Crystal	Symmetry	Case	Functional	Result
GdYAl2O6	R32	-	GGA-PBE	reciprocal of the direction-averaged inverse hole effective mass 0.953 mₑ; maximum site-projected spin moment 6.778 Bohr magnetons; energy of mixing ΔE_mix (reference states: YAlO3 and GdAlO3, both in space group R-3c) 0.889 meV per atom
Ti4PdPt3Sn2Si2	Cmm2, No. 35	-	rSCAN	reciprocal of the direction-averaged inverse hole effective mass 0.773 mₑ; energy of mixing ΔE_mix (reference states: Ti4PdPt3Sn4 and Ti4PdPt3Si4, both in space group P-43m) 25.42 meV per atom
ordered ZnSn0.5Ge0.5N2	Pc, No. 7	-	PBE+D3	reciprocal of the direction-averaged inverse hole effective mass 0.389 mₑ
HfSSe	P3m1, No. 156	isolated sheet, thickness of 3 layers	GGA-PBE	reciprocal of the direction-averaged inverse hole effective mass 0.219 mₑ